DFT results

With PBE+D3(BJ), we obtain for As$_\text{Se}$ (next to 3 Nb) in MoNbSe$_{4}$ [P$\bar{6}$m2, #187] (As doping level: 25%) (remark: doubtful) a lattice constant c of 12.26 Å. With r2SCAN, we obtain for Cl$_\text{O}$ in anatase-type zirconium(IV) oxide (1-in-20 replacement) a lattice constant c of 10.56 Å, a ⟨d⟩ from the doped site to its 3 NNs of 2.540 Å and a change in cell volume per atom of 2.685 %. With PBEsol, we obtain for TiTlCsF$_{6}$ [P3m1, #156] (remark: doubtful) a lattice constant c of 5.163 Å and a mean interatomic distance between cesium and its 12 nearest neighbouring atoms of 3.162 Å. With PBEsol, we obtain for Cd$_\text{Ag}$ in chalcopyrite silver gallium disulfide [I$\bar{4}$2d, #122] (Cd doping level: 25%) (remark: doubtful) a lattice constant c of 10.88 Å and a change in cell volume per atom of 3.407 %. Calculations on Cd$_\text{Bi}$ in sodium bismuth tetrafluoride [R$\bar{3}$m, #166] (1-in-4 replacement) with r2SCAN (remark: doubtful) yield a lattice constant c of 18.39 Å and a change in cell volume per atom of -3.833 %. With PBEsol, we obtain for In$_\text{Cd}$ in wurtzite cadmium monoxide (1-in-18 doping, with -1% equibiaxial strain parallel to (0001)) (remark: doubtful) a lattice constant c of 5.787 Å. With r2SCAN, we obtain for Sn2MoWO10 [Pm] (remark: doubtful) a lattice constant c of 11.93 Å. Calculations on Ti$_\text{In}$ (site 2 of 3) in AlInAs$_{2}$ [P1, #1] (1-in-6 replacement) with r2SCAN (remark: doubtful) yield a lattice constant c of 10.99 Å. Calculations on In$_\text{Sb}$ in HfSrSb$_{2}$Te$_{2}$ [P4mm, #99] (1-in-8 replacement) with r2SCAN yield a lattice constant c of 9.424 Å, a ⟨d⟩ from the doped site to its 6 NNs of 3.064 Å and a change in cell volume per atom of 0.837 %. Calculations on S$_\text{N}$ (site 3 of 4) in AlGa$_{2}$N$_{3}$ [R3, #146] (S doping level: 16.7%) with PBE yield a lattice constant c of 16.39 Å, a ⟨d⟩ from the doped site to its 4 NNs of 2.339 Å and a change in cell volume per atom of 13.97 %. With PBEsol, we obtain for In$_\text{Hg}$ (site 3 of 5) in Hg$_{5}$Cd$_{2}$Te$_{7}$ [R3m, #160] (In doping level: 6.67%) (remark: doubtful) a lattice constant c of 78.79 Å. With rev-vdW-DF2, we obtain for boron monoarsenide [P6$_{3}$/mmc, #194] (remark: doubtful) a lattice constant c of 7.430 Å. With PBE, we obtain for Si$_\text{Ga}$ (site 1 of 3) in Ga$_{7}$Te$_{10}$ [R32, #155] (1-in-14 replacement) a lattice constant c of 18.15 Å, a ⟨d⟩ from the doped site to its 4 NNs of 2.597 Å and a change in cell volume per atom of -0.199 %. With r2SCAN, we obtain for In$_\text{Cd}$ in SnCdF$_{6}$ [R$\bar{3}$, #148] (1-in-4 replacement) a lattice constant c of 15.00 Å and a ⟨d⟩ from the doped site to its 6 NNs of 2.143 Å. With PBE, we obtain for In$_\text{Ge}$ in germanium [P$\bar{3}$m1, #164] (1-in-36 doping, with -2% equibiaxial strain parallel to (0001)) (remark: doubtful) a lattice constant c of 6.780 Å, a ⟨d⟩ from the doped site to its 4 NNs of 2.575 Å and a change in cell volume per atom of 0.414 %. With PBEsol, we obtain for LuAlO3 [R-3c] (remark: doubtful) a lattice constant c of 12.44 Å and a mean interatomic distance between lutetium and its 3 nearest neighbouring atoms of 2.150 Å.